{"compound": "Be5Ca", "space_group": "P6/mmm", "method": "PBEsol", "average formation energy E_f for a vacancy set [eV]": 1.64}
{"compound": "RuO3", "space_group": "R-3c", "method": "r2SCAN", "shear modulus of elasticity [GPa]": 93, "Young's modulus E [GPa]": 206}
{"compound": "Cu3LiO6Ti2", "space_group": "C2/m", "method": "HSE06", "computed band gap E_g [eV]": 2.5}
{"compound": "Sc2Si2O7", "space_group": "P41212", "system": "F on O's site", "method": "the study of a defect (r2SCAN, against HSE06's band edges, with one trapped carrier's self-interaction removed)", "formation energy of the defect with the Fermi level at mid-gap, under growth conditions that favour it [eV]": -0.19}
{"compound": "AsPZr", "space_group": "P4/nmm", "method": "r2SCAN", "shear modulus of elasticity [GPa]": 47, "Young's modulus E [GPa]": 126}
{"compound": "4H-CSi", "system": "(20-21) slab", "method": "r2SCAN", "remark": "may be polar", "E_surf [J/m^2]": 3.5, "experiment": "CSi (hexagonal, P63mc): mean surface energy 3 J/m²"}
{"compound": "Nd4PoTe5", "space_group": "Pmc21", "method": "r2SCAN+rVV10", "ρ [g/cm³]": 7.19, "decomposition energy (negative if stable) [meV per atom]": 4}
{"compound": "As2CdIn2Te", "space_group": "P3m1", "system": "(10-10) slab", "method": "r2SCAN+rVV10", "E_surf [J/m^2]": 0.7}
{"compound": "KO5Sc3", "space_group": "Pnma", "method": "r2SCAN+rVV10", "incompressibility [GPa]": 92}
{"compound": "Al4B12Co26LiNi14Pr", "space_group": "R3m", "method": "RPBE", "remark": "on (0001)", "double-layer capacitance (RPBE) [μF/cm²]": 14.9, "E_pzc from RPBE [V]": -1.20}
{"compound": "BeMg12S13", "space_group": "R3", "method": "r2SCANh", "ρ [g/cm³]": 2.10, "decomposition energy (negative if stable) [meV per atom]": 46}
{"compound": "B2BeO4", "space_group": "I-42d", "system": "(101) slab", "method": "r2SCAN", "remark": "may be polar", "E_surf [J/m^2]": 1.7}
{"compound": "ScTe2Tl", "space_group": "R-3m", "system": "(0001) slab", "method": "r2SCAN+rVV10", "ionization potential [eV]": 3.6}
{"compound": "HfRe", "space_group": "Pm-3m", "method": "PBEsol", "incompressibility [GPa]": 224}
{"compound": "Co15IrPt56", "space_group": "P-31m", "method": "r2SCAN", "computed band gap E_g [eV]": 0.0}
{"compound": "As3KSi3", "space_group": "Pbam", "method": "r2SCAN", "incompressibility [GPa]": 30}
{"compound": "B2O6SiSr", "space_group": "Ibam", "method": "r2SCAN, with faces that a learned potential relaxed and DFT didn't", "formation energy of a 5 nm nanoparticle from MLIP-relaxed slabs (no DFT relaxation) [eV/atom]": -2.838}
{"compound": "Mg2S3Sb2Sr4", "space_group": "P-3m1", "method": "the study of doping limits (r2SCAN+rVV10, against HSE06's band edges)", "p-type dopability limit above the valence band edge [eV]": -0.30, "n-type Fermi-level limit below E_C [eV]": -0.19}
{"compound": "AlNiPt2", "space_group": "P4/mmm", "system": "(111) slab", "method": "RPBE", "energy of oxygen adsorption with the revised Perdew–Burke–Ernzerhof (RPBE) functional [eV]": 0.34, "RPBE-calculated adsorption energy E_ads for CO [eV]": -1.46, "ΔE(*O) − ΔE(*CO) (GGA-RPBE) [eV]": 1.80}
{"compound": "BInPd8", "space_group": "P-31m", "system": "(0001) slab", "method": "r2SCAN", "E_surf [J/m^2]": 1.3}
{"compound": "RuOs3", "space_group": "P63/mmc", "method": "revTPSS", "net magnetic moment μ [μB per atom]": 0.0}
{"compound": "FePTa", "space_group": "Pnma", "method": "r2SCAN+rVV10", "incompressibility [GPa]": 291}
{"compound": "Ti4SnC3", "space_group": "P63/mmc", "method": "r2SCAN", "ρ [g/cm³]": 5.76, "decomposition energy (negative if stable) [meV per atom]": 1, "E_coh [eV/atom]": 6.52, "D(E_F) [per eV per atom]": 0.33}
{"compound": "AlGe2LiP4", "space_group": "I-4", "method": "r2SCAN", "shear modulus of elasticity [GPa]": 42, "Young's modulus E [GPa]": 106}